{"formula": "ZnGa₂SiSb₄", "sg": "I4̄2m", "xc": "HSE06 with spin-orbit coupling", "HSE06+SOC band gap [eV]": 0.92, "HSE06 valence-band split-off energy [eV]": 0.736, "VB-edge spin splitting Δv from HSE06 [meV]": 1, "Rashba parameter at the valence band maximum (HSE06) [eV Å]": 0.17, "uniaxial share of the spin texture around the valence band maximum, calculated with HSE06 [%]": 51, "HSE06 overall share of valence-band-edge spins along a single axis [%]": 51}
{"formula": "LiV₄O₈", "sg": "I4̄m2", "xc": "r2SCAN+U", "remark": "the magnetic order is undecided", "maximum local magnetic moment [Bohr magnetons]": 1.20, "net magnetization [T]": 0.00, "E(lowest non-FM order) − E(FM) [meV per magnetic atom]": -1}